Calculated properties

At the PET-OMat-S (machine-learned potential) level, Mo4Ag in #87 shows an atomic volume of 16.2 Å3/atom.
At the optB86b-vdW level, V4NO in #109 (in the unit cell of Ti4NO) shows a density of states within about 0.4 eV of the Fermi energy of 1.018 states/eV per atom.
According to DFT (r2SCAN), Au3Cu7 in #12 has a K_0 of 160 GPa.
At the DFT (PBEsol) level, USn in #166 (+2.4% strain applied along the [0001] axis) shows a net spin moment of 1.06 μB per atom.
According to MS0, LuMn2Sn2 in I4/mmm (-4.5% biaxial strain in the (100) plane) (remark: not the ground state) has a net spin moment of 0.00 μB per atom.
At the hybrid DFT (HSE06) level, YAu3Si2 in #191 shows a calculated band gap of 0.00 eV.
At the GLLB-SC level, Na2CN2 in C2/m (remark: doubtful) shows a hole effective mass (harmonic mean over directions) of 2.412 m_0.
At the DFT (PBEsol) level, In6P3AsSb2 in P3m1 (+1% uniaxial strain along [0001]) shows an E_strain of 0.783 meV per atom and a uniaxial normal stress (compression negative) of 0.881 GPa.